LDA gives Cs4Au2SbAs (Amm2) a hole effective mass mh* harmonically averaged over directions of 0.874 m_e.
r²SCAN+D4 gives Ba4SrAu2O8 (I4/mmm) a hole effective mass mh* harmonically averaged over directions of 1.947 m_e.